Within HSE, Cs2F4O2W (010) (#12) (12.3 Å film) is found to have an average nearest-neighbor distance of 2.122 Å, a geometric slab thickness excluding atomic radii of 11.91 Å and a smallest interatomic separation of 1.796 Å.